Calculated properties

crystal, system, method, remark, initial-state Zn 1s core-level binding energy shift relative to the Zn average in the defect-free film [eV], initial-state ΔBE(Zn 1s) vs. the same atom without the defect [eV]
Ga-Zn-O in the amorphous phase (Ga:Zn at. ratio 1:2), "Zn atom (bonded to 4 O; 3.26 Å from the defect) at an O vacancy holding two H (charge 0; as two H on metals; the missing O was bonded to 1 Ga and 3 Zn; nearest metals Ga at 1.8 Å, Zn at 2.1 Å, Zn at 2.2 Å, Zn at 3.1 Å and Zn at 3.2 Å)", r2SCAN, not checked against measurements; a learned potential made the glass; includes a lasting rearrangement of the glass; with the core hole its sign may differ, 0.15, -0.13